magnesium cadmium telluride Mg₂CdTe₃ [Cc, No. 9] by HSE => lattice parameter a 7.955 Å, unit cell dimension b 13.78 Å, c-axis lattice parameter 7.960 Å, D_calc 4.393 g/cm³, average nearest-neighbour interatomic distance 2.805 Å, β angle of the conventional unit cell 109.5 deg
In4Al3P5Sb2 [Cm] by HSE => lattice parameter a 18.14 Å, unit cell dimension b 4.169 Å, c-axis lattice parameter 10.23 Å, β angle of the conventional unit cell 111.8 deg